Formula & System & Theory & Remark & Result \\
\hline
germanium & Mn at a substitutional site, at the measured lattice, charge -2, spin 5/2, about Td symmetry, nucleus: Ge with 4 Ge at 2.44 to 2.45 Å, 6.19 Å from the atom with the most spin, mean of 12 alike & r2SCAN on HSE06 geometries & - & net spin on the atom (in its Voronoi cell) 0.012 electrons \\
charge-compensated Tb-doped tetragonal HfO2 (P42/nmc) with Tb on 6.25% of cation sites and vacancies on 1.56% of O sites & stress-free, one quasi-random Hf30Tb2O63 cell & PBEsol & the same calculation in r2SCAN+rVV10 missed its lab check; functionals disagree widely & mean static permittivity (at fixed strain) 60.8; lowest principal static permittivity (at fixed strain) 21.8; middle principal static permittivity (at fixed strain) 74.2; highest principal static permittivity (at fixed strain) 86.5 \\
elemental silicon & Te–C complex (Te_Si–C_i), in its lowest form at each charge & HSE06 & - & relaxation volume (charge +2, Fermi level at the valence band top) 18.9 Å³; relaxation volume (charge +2, Fermi level at the conduction band bottom) 13.2 Å³; slope of the formation energy with tensile biaxial strain in the (001) plane (charge +2, Fermi level at the valence band top, minimum over orientations) -260 meV/%; slope of the formation energy with tensile biaxial strain in the (001) plane (charge +2, Fermi level at the valence band top, maximum over orientations) -22 meV/%; slope of the formation energy with tensile strain under uniaxial stress along [110] (charge +2, Fermi level at the valence band top, minimum over orientations) -155 meV/%; slope of the formation energy with tensile strain under uniaxial stress along [110] (charge +2, Fermi level at the valence band top, maximum over orientations) 26 meV/% \\
a-GaZnO (Ga:Zn = 5:1) & O atom (bonded to 3 Ga; 2.77 Å from the defect) at an O vacancy holding one H (charge +1; as H on metal; the missing O was bonded to 3 Ga; nearest metals Ga at 1.6 Å, Ga at 1.9 Å, Ga at 2.3 Å, Ga at 3.2 Å and Ga at 3.6 Å) & LAK on r2SCAN geometries & such values missed their lab check; a learned potential made the glass; includes a lasting rearrangement of the glass & quadrupole coupling C_Q of ¹⁷O 6.53 MHz \\